| crystal | symmetry | theory | result |
|---|---|---|---|
| Ag1 Ca1 Ga1 | No. 44 | r2SCAN | bulk resistivity times mean free path along the axis where the product is largest 34.2 ×10⁻¹⁶ Ω m² |
| Ba3Sr2In2 | R-3m | r2SCAN | bulk resistivity times mean free path along the axis where the product is largest 52.0 ×10⁻¹⁶ Ω m²; transport spin polarization 55 % |